Computed values

Formula	System	Method	Remark	Isotropic 29Si hyperfine parameter at the most spin-polarized atom in charge state +1 [MHz]
O vacancy near the nitrided SiO2/Si(001) interface	2.7 Å deep in the a-SiO2 layer measured from interface 1, bonded to 2 Si	HSE06	one site in one model; this method missed its lab check	-907.7